r2SCAN run on Pb3In2O5Se (space group P4/mmm, tetragonal) finished: lowest optical-branch frequency at the BZ center (negative for an imaginary mode) = -153.9 cm-1
r²SCAN+D3(BJ) run on ScSF (space group Pmmn, orthorhombic) finished: ΔE_f = -3.1 eV per atom
PET-OMat-S (machine-learned potential) run on La4Ga3FeO12 (space group P-1) finished: V/N = 12 Å³ per atom
PET-OMAD-S (machine-learned potential) run on Ga6P4SbAs (space group C222), on the lattice of In6P4SbAs finished: G_Hill = 29.73 GPa, Hill Young's modulus E_H = 60.74 GPa, polycrystalline Poisson's ratio ν (Hill average) = 0.021, longitudinal sound velocity v_l (polycrystalline) = 4.025 km s⁻¹, S-wave velocity of the polycrystalline material = 2.815 km s⁻¹, θ_D^el = 302.5 K
BEEF-vdW run on NaCN (sodium cyanide) (space group R3m, rhombohedral) (remark: doubtful) finished: harmonic mean of the directional hole effective masses = 6.822 m_e
r²SCAN+rVV10 run on Fe3CoNi8 (space group Cmmm, orthorhombic), +1% biaxial strain in the (001) plane finished: mean density of states in a window of roughly ±0.4 eV centred on E_F = 0.527 states/eV per atom, electron spin polarization in an energy window around E_F = -47.26 %, largest on-site spin moment = 3.131 Bohr magnetons
HSE06 run on HfZr2CrC4 (space group P1), P1 order finished: net magnetic moment μ = 0.3 μ_B/atom
TPSS run on CsNO2 (caesium nitrite) (space group P3121, trigonal) finished: V/N = 22 Å³ per atom
BEEF-vdW run on Co2Rh2NiAg (space group Amm2), on the lattice of Co2Cu2NiAg finished: theoretical band-gap energy = 0.0 eV
LDA run on TaMo2Si2C5 (space group P3m1, trigonal) finished: V/N = 12 Å³ per atom
r²SCAN+D3(BJ) run on TiSeS4 (space group P2/m) finished: ΔE_f = -0.7 eV per atom
r2SCAN run on Sc2W2BC2 (space group P1), -0.8% biaxial strain in the (001) plane finished: mean density of states in a window of roughly ±0.4 eV centred on E_F = 0.393 states/eV per atom, energy relative to the unstrained structure = 2.188 meV/atom, ⟨σ_∥⟩ (tension positive) = -3.325 GPa
optB88-vdW run on Pt3Al (space group Pm-3m, cubic), -2% biaxial strain in the (111) plane finished: V/N = 15 Å³ per atom
AM05 run on Nb2SeS (space group Cm, monoclinic), +1% biaxial strain in the (001) plane finished: mean density of states in a window of roughly ±0.4 eV centred on E_F = 0.655 states/eV per atom
r²SCAN+D3(BJ) run on W3Se3S2Te (space group Cm) finished: harmonic mean of the directional hole effective masses = 0.802 m_e, median optical transition energy E_med = 4.215 eV
HSE12s run on MnIrCoGe (space group F-43m) finished: bulk modulus B = 163 GPa